With AM05, we obtain for trigonal SrRu2S6 (space group P-31m, trigonal) an E_form of -0.5 eV/atom.
Calculations on cubic V2WFe (space group Fm-3m, cubic) with RPA@r²SCAN yield an E_form of -0.1 eV/atom.
With SevenNet-l3i5 (machine-learned potential), we obtain for tetragonal Sr2RhCoSi2 (space group P-4m2, tetragonal) an E_form of -0.7 eV/atom.
With MACE-MPA-0 (machine-learned potential), we obtain for monoclinic Al2In4SbPAs4 (space group Cm, monoclinic) an E_form of -0.3 eV/atom.
Calculations on tetragonal MgGeSe2 (space group P4/mmm, tetragonal) with r²SCAN yield an E_form of -0.8 eV/atom.
Calculations on orthorhombic MoIr (space group Pnma, orthorhombic) with GGA-PBEsol yield an E_form of -0.3 eV/atom.
With SevenNet-0 (machine-learned potential), we obtain for Sr2Bi2S7 (space group Imma) an E_form of -0.8 eV/atom.
With RPA@r²SCAN, we obtain for cubic LiMgCoPb (space group F-43m, cubic) (remark: doubtful: it includes the strain energy of another functional's geometry) an E_form of 0.0 eV/atom.
With r²SCAN, we obtain for rhombohedral ordered CdAl0.5In1.5S4 (space group R-3m, rhombohedral) an E_form of -0.9 eV/atom.
Calculations on Hf3NbSe7Te (space group P3m1) with HSE (remark: doubtful: it includes the strain energy of another functional's geometry) yield an E_form of -1.3 eV/atom.
With GGA-PBEsol, we obtain for tetragonal ordered NaIn0.5Al0.5Se2 (space group I-4, tetragonal) an E_form of -0.9 eV/atom.
Calculations on tetragonal CrNiAl2 (space group P4/mmm, tetragonal) with GGA-PBEsol yield an E_form of -0.3 eV/atom.
With r²SCAN+rVV10, we obtain for tetragonal Ta2Ir2Al (space group P4/mbm, tetragonal) (remark: doubtful: it includes the strain energy of another functional's geometry) an E_form of -0.5 eV/atom.
Calculations on tetragonal ZrWGe (space group P4/nmm, tetragonal) with r²SCAN yield an E_form of -0.5 eV/atom.
With PET-MAD-S 1.6+D3(BJ) (machine-learned potential), we obtain for orthorhombic Ga2Te5 (space group Cmc2_1, orthorhombic) an E_form of -0.3 eV/atom.
Calculations on tetragonal MgTiN2 (space group I4_1/amd, tetragonal) with r²SCAN yield an E_form of -1.6 eV/atom.